We ran VASP (PBEsol, Makov-Payne) on the Sn–O–La complex in polar HfO$_2$ (3-fold coordinated O, Δμ(O) = −2 eV) (remark: Fermi level 2 eV below the conduction edge) and found that its E^f is 0.966 eV.